C3 Si7 in I-4m2, No. 119, neutral vacancy on the Si sublattice (V_Si) (site 3 of 4), 50-atom simulation cell; DFT-r2SCAN (remark: doubtful: the result may have an error that comes from the set-up or the analysis); mean outward relaxation of the nearest neighbours around the defect -0.032 Å
ordered CdS0.375Se0.375Te0.25 in Pm, No. 6, neutral vacancy on the Se sublattice (V_Se) (site 1 of 2), 32-atom simulation cell; DFT-r2SCAN; mean outward relaxation of the nearest neighbours around the defect -0.295 Å; maximum host-atom displacement Δr_max 0.796 Å
Al12 Rh1 Ru1 in Amm2, No. 38, neutral vacancy on the Al sublattice (V_Al) (next to 9 Al, 1 Rh and 1 Ru), 28-atom simulation cell; DFT-PBEsol; mean outward relaxation of the nearest neighbours around the defect -0.119 Å; maximum host-atom displacement Δr_max 0.362 Å
C3 N3 Nb1 Ti5 in P3m1, No. 156, neutral vacancy on the Ti sublattice (V_Ti) (site 4 of 5), 48-atom simulation cell; DFT-r2SCAN; mean outward relaxation of the nearest neighbours around the defect 0.072 Å; maximum host-atom displacement Δr_max 0.095 Å
Al1 Mg3 Zn8 in Cm, No. 8, neutral Al antisite on the Mg site (Al_Mg) (next to 1 Al, 3 Mg and 12 Zn), 36-atom simulation cell; DFT-r2SCAN; mean outward relaxation of the nearest neighbours around the defect -0.014 Å; maximum host-atom displacement Δr_max 0.063 Å
Ba2 Ga3 Si1 in Fmmm, No. 69, neutral vacancy on the Ga sublattice (V_Ga) (site 1 of 2), 24-atom simulation cell; DFT-r2SCAN; mean outward relaxation of the nearest neighbours around the defect 0.129 Å; maximum host-atom displacement Δr_max 0.138 Å
ordered Mg0.5Zn0.5O in P-42_1m, No. 113, neutral vacancy on the O sublattice (V_O) (next to 1 Mg and 3 Zn), 32-atom simulation cell; DFT-r2SCAN; mean outward relaxation of the nearest neighbours around the defect -0.151 Å; maximum host-atom displacement Δr_max 0.262 Å
C3 Hf8 N2 in C2/m, No. 12, neutral vacancy on the Hf sublattice (V_Hf) (next to 3 C and 1 N), 26-atom simulation cell; DFT-r2SCAN; mean outward relaxation of the nearest neighbours around the defect 0.092 Å; maximum host-atom displacement Δr_max 0.133 Å
CoRe2O8 in P-3, neutral O vacancy (1-fold site), 33-atom cell; r2SCAN+rVV10; mean outward relaxation of the nearest neighbours around the defect 0.296 Å; maximum host-atom displacement Δr_max 0.296 Å
ordered Cd0.25Hg0.25Zn0.5S in Pm, No. 6, neutral Zn antisite on the Cd site (Zn_Cd), 32-atom simulation cell; DFT-HSE06; mean outward relaxation of the nearest neighbours around the defect -0.146 Å; maximum host-atom displacement Δr_max 0.155 Å
ordered In0.5Ga0.5P0.75Sb0.25 in P1, No. 1, neutral vacancy on the P sublattice (V_P) (next to 2 Ga and 2 In), 32-atom simulation cell; DFT-r2SCAN; mean outward relaxation of the nearest neighbours around the defect -0.202 Å; maximum host-atom displacement Δr_max 1.087 Å
ordered Cd0.8Zn0.2S0.2Se0.8 in R3m, No. 160, neutral S antisite on the Se site (S_Se) (site 1 of 4), 30-atom simulation cell; DFT-r2SCAN; mean outward relaxation of the nearest neighbours around the defect -0.085 Å; maximum host-atom displacement Δr_max 0.108 Å